Calculated properties

PBEsol gives RbBiS2 (space group R-3m) a computed minimum direct band gap of 1.681 eV.